1. CaMg5Se6 in C2/m, neutral magnesium vacancy (V_Mg) (site 3 of 3), supercell size: 36 atoms: DFT (PBEsol) (remark: doubtful: the moment doesn't fit the electron count, so bands are partly filled on this k-mesh) net spin moment of the cell 0.568 μB, largest spin moment on one atom 0.061 μB
2. Mg3HfZr2Ni3 in Amm2: AM05 (remark: doubtful: it includes the strain energy of another functional's geometry) formation energy -0.15 eV per atom
3. InGa2P3 in C2, (100)-oriented surface, 5.9 Å thin film: HISS+SOC electron affinity 4.48 eV
4. Zr2TiNi in P4/mmm: DFT (PBEsol) volume 17.6 Å³ per atom